Calculated properties

crystal, symmetry, method, magnetic moment per atom [μB per atom]
rhombohedral ZnLi4P2, R3m, DFT-HSE06, 0.00
trigonal MgCa2P2, P3m1, r²SCAN+rVV10, 0.00
trigonal Al2ScGe2, P-3m1, DFT-r2SCAN, 0.00
tetragonal HgTl3Br5, I4/mcm, r²SCAN+rVV10, 0.00
V4AlC3 MAX phase, P63/mmc, DFT-r2SCAN, 0.00
spinel magnesium indate, -, DFT-r2SCAN, 0.00
orthorhombic NaK2BAs2, Immm, r²SCAN+rVV10, 0.00
tetragonal SrTe3, P-42_1m, r²SCAN+rVV10, 0.00